| formula | system | theory | remark | result |
|---|---|---|---|---|
| the reaction RhCp(CO)2* → Rh(cyclo[CCHCHCHCH])(CO)2* + H* on Rh(100) | - | harmonic transition-state theory on optB88-vdW//rev-vdW-DF2 | the same calculation in rev-vdW-DF2 missed its lab check on barriers; an adsorbate's ring lies on the surface, and has nearly left its metal | decadic logarithm of the forward rate coefficient in s⁻¹ at 200 °C 8.6; decadic logarithm of the forward rate coefficient in s⁻¹ at 300 °C 9.4; decadic logarithm of the forward rate coefficient in s⁻¹ at 400 °C 10.0; base-10 logarithm of the per-site reverse rate constant in s⁻¹ at 300 °C and unit coverages 2.8 |
| the reaction CH3CH2I* → C2H5* + I* on Mo(110) precovered with 10.7 CO per nm² | 1.12 nm² cell | harmonic transition-state theory on r2SCAN+rVV10//rev-vdW-DF2 | the same calculation in rev-vdW-DF2 missed its lab check on clean surfaces' barriers | decadic logarithm of the forward rate coefficient in s⁻¹ at 200 °C 2.2; decadic logarithm of the forward rate coefficient in s⁻¹ at 300 °C 4.2; decadic logarithm of the forward rate coefficient in s⁻¹ at 400 °C 5.5; base-10 logarithm of the per-site reverse rate constant in s⁻¹ at 300 °C and unit coverages -7.8; decadic logarithm of the reactive sticking coefficient at 300 °C in the absence of blocking by the layer -7.6 |
| MoO<sub>2</sub>Cl<sub>2</sub>(ads) → MoOCl<sub>2</sub>(ads) + O(ads) on Mo<sub>3</sub>Si(110) (Si termination, Si precoverage 8.9 nm⁻²) | 1.35 nm² surface supercell | harmonic transition-state theory on r2SCAN+rVV10//rev-vdW-DF2 | the same calculation in rev-vdW-DF2 missed its lab check on clean surfaces' barriers; an adsorbed state may be short-lived; may be too fast, as any rise to the separated fragments isn't counted | decadic logarithm of the forward rate coefficient in s⁻¹ at 200 °C 7.0; decadic logarithm of the forward rate coefficient in s⁻¹ at 300 °C 8.0; decadic logarithm of the forward rate coefficient in s⁻¹ at 400 °C 8.7 |
| dissociation of adsorbed HCOOH into adsorbed HCOO and H on CH<sub>3</sub>-precovered Ru(0001) (5.9 CH<sub>3</sub> per nm²) | 1.02 nm² surface supercell | harmonic transition-state theory on optB88-vdW//rev-vdW-DF2 | the same calculation in rev-vdW-DF2 missed its lab check on clean surfaces' barriers | decadic logarithm of the forward rate coefficient in s⁻¹ at 200 °C 12.8; decadic logarithm of the forward rate coefficient in s⁻¹ at 300 °C 12.9; decadic logarithm of the forward rate coefficient in s⁻¹ at 400 °C 12.9; base-10 logarithm of the per-site reverse rate constant in s⁻¹ at 300 °C and unit coverages 0.9 |
| the reaction ZrBr2* → ZrBr* + Br* on Al-terminated D023-ZrAl3(110) | - | harmonic transition-state theory on r2SCAN+rVV10//rev-vdW-DF2 | the same calculation in rev-vdW-DF2 missed its lab check on barriers; the saddle has no imaginary mode on a rigid slab | decadic logarithm of the forward rate coefficient in s⁻¹ at 200 °C 5.0; decadic logarithm of the forward rate coefficient in s⁻¹ at 300 °C 6.2; decadic logarithm of the forward rate coefficient in s⁻¹ at 400 °C 7.1; base-10 logarithm of the per-site reverse rate constant in s⁻¹ at 300 °C and unit coverages 7.4 |
| reaction AlCpCl* → AlCl* + (Cp)* on Al-terminated NiAl(100) | - | harmonic transition-state theory on rev-vdW-DF2 | this method missed its lab check on barriers; an adsorbate's ring lies on the surface, and has nearly left its metal | decadic logarithm of the forward rate coefficient in s⁻¹ at 200 °C 2.8; decadic logarithm of the forward rate coefficient in s⁻¹ at 300 °C 4.8; decadic logarithm of the forward rate coefficient in s⁻¹ at 400 °C 6.2 |
| reaction Cu(hfac)(cod)* → Cu(cod)* + hfac* on Al-terminated θ-CuAl2(001) precovered with 15.9 Al per nm² | 1.83 nm² cell, cod: 1,5-cyclooctadiene, hfac: hexafluoroacetylacetonate | harmonic transition-state theory on optB88-vdW//rev-vdW-DF2 | the same calculation in rev-vdW-DF2 missed its lab check on clean surfaces' barriers; the surface itself rearranges; the saddle has no imaginary mode on a rigid slab; may be too fast, as any rise to the separated fragments isn't counted | decadic logarithm of the forward rate coefficient in s⁻¹ at 200 °C 10.3; decadic logarithm of the forward rate coefficient in s⁻¹ at 300 °C 10.7; decadic logarithm of the forward rate coefficient in s⁻¹ at 400 °C 10.9 |
| splitting of surface-bound CH<sub>3</sub>OH into surface-bound CH<sub>2</sub>OH and one hydrogen adatom on iridium (111) precovered with methylcyclopentadienyl at an areal density of 1.9 nm⁻² | 1.61 nm² surface supercell | harmonic transition-state theory on optB88-vdW//rev-vdW-DF2 | the same calculation in rev-vdW-DF2 missed its lab check on clean surfaces' barriers | decadic logarithm of the forward rate coefficient in s⁻¹ at 200 °C 3.4; decadic logarithm of the forward rate coefficient in s⁻¹ at 300 °C 4.8; decadic logarithm of the forward rate coefficient in s⁻¹ at 400 °C 5.8; base-10 logarithm of the per-site reverse rate constant in s⁻¹ at 300 °C and unit coverages 5.5 |
| Ni(PF<sub>3</sub>)_ads → Ni_ads + PF<sub>3</sub>_ads step on the Al-terminated Ni<sub>2</sub>Al<sub>3</sub>(10-11) surface | - | harmonic transition-state theory on optB88-vdW//rev-vdW-DF2 | the same calculation in rev-vdW-DF2 missed its lab check on barriers; the barrier may be too low, as DFT didn't follow the whole path; an earlier saddle may be higher | decadic logarithm of the forward rate coefficient in s⁻¹ at 200 °C 3.7; decadic logarithm of the forward rate coefficient in s⁻¹ at 300 °C 5.3; decadic logarithm of the forward rate coefficient in s⁻¹ at 400 °C 6.5 |
| CH<sub>3</sub>NH<sub>2</sub>* → CH<sub>3</sub>* + NH<sub>2</sub>* on the Mo/Si-terminated tetragonal MoSi<sub>2</sub>(110) surface | - | harmonic transition-state theory on rev-vdW-DF2 | this method missed its lab check on barriers | decadic logarithm of the forward rate coefficient in s⁻¹ at 200 °C -9.9; decadic logarithm of the forward rate coefficient in s⁻¹ at 300 °C -5.9; decadic logarithm of the forward rate coefficient in s⁻¹ at 400 °C -3.0; base-10 logarithm of the per-site reverse rate constant in s⁻¹ at 300 °C and unit coverages -7.2; common logarithm of the reaction probability per molecule striking the surface from the gas at 300 °C -11.2 |
| the reaction SiHI3* → SiHI2* + I* on Ni-terminated δ-Ni2Si(100) (axes b < a < c) precovered with 15.3 Si per nm² | 1.05 nm² cell | harmonic transition-state theory on RPBE//rev-vdW-DF2 | the reactant is unbound in this method, so this means little | decadic logarithm of the forward rate coefficient in s⁻¹ at 200 °C 9.8; decadic logarithm of the forward rate coefficient in s⁻¹ at 300 °C 10.2; decadic logarithm of the forward rate coefficient in s⁻¹ at 400 °C 10.6 |
| breakdown of surface-bound SiHN(CH<sub>3</sub>)<sub>2</sub> to adsorbed N(CH<sub>3</sub>)<sub>2</sub> and SiH fragments on (010)-oriented ScSi (Sc/Si surface termination, unit cell edges c < a < b) | - | harmonic transition-state theory on r2SCAN+rVV10//rev-vdW-DF2 | the same calculation in rev-vdW-DF2 missed its lab check on barriers | decadic logarithm of the forward rate coefficient in s⁻¹ at 200 °C 9.9; decadic logarithm of the forward rate coefficient in s⁻¹ at 300 °C 10.6; decadic logarithm of the forward rate coefficient in s⁻¹ at 400 °C 11.0; base-10 logarithm of the per-site reverse rate constant in s⁻¹ at 300 °C and unit coverages 5.3 |